Calculated properties

Calculations on HfTiPd (I4mm) with r²SCAN yield a density of states at the Fermi energy of 0.58 per eV per atom.

With r²SCAN, we obtain for VMo2Ir3 (Pmmm) a density of states at the Fermi energy of 0.69 per eV per atom.

With r²SCAN, we obtain for C11b HfPd2 a density of states at the Fermi energy of 0.58 per eV per atom.

With r²SCAN, we obtain for Mg3Zr2In3 (Pmmm) a density of states at the Fermi energy of 0.34 per eV per atom.

Calculations on CaHfNi2 (P4/mmm) with r²SCAN yield a density of states at the Fermi energy of 0.59 per eV per atom.

With r²SCAN, we obtain for CuPdSe (C2/m) a density of states at the Fermi energy of 0.53 per eV per atom.

Calculations on Mg4Au5Ge (P4/mmm) with r²SCAN yield a density of states at the Fermi energy of 0.26 per eV per atom.

With r²SCAN, we obtain for Sc4Ir3In (P4/mmm) a density of states at the Fermi energy of 0.45 per eV per atom.

With r²SCAN+rVV10, we obtain for Ca3GaBi3 (Pnma) a density of states at the Fermi energy of 0.041 per eV per atom.

Calculations on Sn6As2Te3S (C2/m) with r²SCAN+rVV10 yield a density of states at the Fermi energy of 0.42 per eV per atom.

Calculations on Cu3Ag (I4/mmm) with r²SCAN yield a density of states at the Fermi energy of 0.28 per eV per atom.

Calculations on Sr3Si5 (P-62m) with r²SCAN yield a density of states at the Fermi energy of 0.35 per eV per atom.

With r²SCAN, we obtain for Y5Mg3 (P4/mmm) a density of states at the Fermi energy of 0.87 per eV per atom.

With r²SCAN, we obtain for Mn2Si (Immm) a density of states at the Fermi energy of 0.49 per eV per atom.

With r²SCAN, we obtain for YbNi2Ge2 (I4/mmm) a density of states at the Fermi energy of 0.87 per eV per atom.

Calculations on Sr3IrZn (Pmmn) with r²SCAN yield a density of states at the Fermi energy of 0.57 per eV per atom.

With r²SCAN, we obtain for Zr3Pt2In3 (P-62m) a density of states at the Fermi energy of 0.49 per eV per atom.

Calculations on CuAgZn2 (P4/mmm) with r²SCAN yield a density of states at the Fermi energy of 0.22 per eV per atom.

Calculations on SrRh4Ga6 (P-6m2) with r²SCAN yield a density of states at the Fermi energy of 0.47 per eV per atom.

With r²SCAN, we obtain for Sc6As2P3Se (C2/m) a density of states at the Fermi energy of 0.18 per eV per atom.

With r²SCAN, we obtain for Sr2Pt5Au5 (Pmmm) a density of states at the Fermi energy of 0.38 per eV per atom.

With r²SCAN+rVV10, we obtain for Y4SiSe2 (Cmcm) a density of states at the Fermi energy of 0.50 per eV per atom.

Calculations on RhPdPt (P3m1) with r²SCAN yield a density of states at the Fermi energy of 1.37 per eV per atom.

Calculations on TaMnAl (R-3m) with r²SCAN yield a density of states at the Fermi energy of 0.54 per eV per atom.

With r²SCAN, we obtain for CuAu2Zn (P4/mmm) a density of states at the Fermi energy of 0.26 per eV per atom.

With r²SCAN, we obtain for MgRhGa (P-6m2) a density of states at the Fermi energy of 0.31 per eV per atom.

With r²SCAN, we obtain for La3Ag5Zn6 (Immm) a density of states at the Fermi energy of 0.49 per eV per atom.

With r²SCAN, we obtain for ordered ScIr2Ga0.5Al0.5 (P4/mmm) a density of states at the Fermi energy of 0.071 per eV per atom.

With r²SCAN, we obtain for Sr3Al2SnSi (Imm2) a density of states at the Fermi energy of 0.28 per eV per atom.

Calculations on CaMgPd2Al2 (P-3m1) with r²SCAN yield a density of states at the Fermi energy of 0.41 per eV per atom.

Calculations on Y3Ga4Si2 (C2/m) with r²SCAN yield a density of states at the Fermi energy of 0.24 per eV per atom.

With r²SCAN, we obtain for HfNiAu (I4mm) a density of states at the Fermi energy of 0.34 per eV per atom.